Computed values

We ran r²SCAN+rVV10 on K3PbSb3 (space group Cm, No. 8) and found that its heat of formation is -0.48 eV/atom.
When BeCl6CuRb2 (space group Pc, No. 7) is calculated with r²SCAN+rVV10, the heat of formation is -1.70 eV/atom.
We ran r²SCAN+U on CrMn3O6 (space group P1, No. 1) and found that its heat of formation is -2.06 eV/atom.
We ran r²SCAN+rVV10 on In4Se3 (space group Pnnm, No. 58) and found that its heat of formation is -0.55 eV/atom.
We ran PBE on Ac2BaO8Si2 (space group R-3m, No. 166) and found that its heat of formation is -3.14 eV/atom.
We ran r2SCAN on Au3CsS2 (space group P-3m1, No. 164) and found that its heat of formation is -0.57 eV/atom.
We ran PBE on zinc-blende ClK and found that its heat of formation is -1.90 eV/atom. Experimentally, ClK (Fm-3m) has a formation enthalpy of -437 kJ/mol, or -2.26 eV/atom (298 K).
When BeMnTi (space group Imma, No. 74) is calculated with r2SCAN, the heat of formation is -0.14 eV/atom.
We ran r2SCAN on In2Rh3S2 (space group R-3m, No. 166) and found that its heat of formation is -0.62 eV/atom.
We ran r2SCAN on Cu2KNbS4 (space group Ama2, No. 40) and found that its heat of formation is -1.00 eV/atom.
When BiNiSe (space group P213) is calculated with r2SCAN, the heat of formation is -0.25 eV/atom.
When AgBr2 (space group I-4, No. 82) is calculated with HSEsol, the heat of formation is -0.20 eV/atom.
We ran PBE on BrIS2Sm2 (space group Pc, No. 7) and found that its heat of formation is -1.89 eV/atom.
We ran r²SCAN+rVV10 on N2Sr4Te (space group R-3m, No. 166) and found that its heat of formation is -0.95 eV/atom.
When I2O6Sr (space group P21, No. 4) is calculated with PBE, the heat of formation is -1.02 eV/atom. When I2O6Sr (P-1) is measured, the formation enthalpy is -1019.2 kJ/mol (298 K).
We ran PBE on Pd6AgGa3 (space group C2/m) (no spin) and found that its heat of formation is -0.50 eV/atom.
We ran r²SCAN+D4 on ZrCl3 (space group C2/m) and found that its heat of formation is -2.11 eV/atom. As measured, ZrCl3 (phase not stated) has a formation enthalpy of -179 kcal/mol (single crystal, 298.15 K).
We ran r²SCAN+rVV10 on Bi2Se4Sr (space group I-42d, No. 122) and found that its heat of formation is -0.95 eV/atom.
We ran r2SCAN on LiI (space group Fm-3m) and found that its heat of formation is -1.37 eV/atom. Experiment gives it a formation enthalpy of -271.26 kJ/mol, or -1.4057 eV/atom (298 K).
We ran r²SCAN+U on CuFeLuO5Sr (space group P4mm, No. 99) and found that its heat of formation is -2.46 eV/atom.
We ran HSE06 on double perovskite BiCs2F6K and found that its heat of formation is -2.71 eV/atom.
We ran r2SCAN on BaCo4KP4 (space group Cmmm, No. 65) and found that its heat of formation is -0.73 eV/atom.
We ran HSE06 on LiSeTeY (space group R3m, No. 160) and found that its heat of formation is -1.70 eV/atom.
When AgYMgTe3 (space group R3m) is calculated with r2SCAN, the heat of formation is -1.06 eV/atom.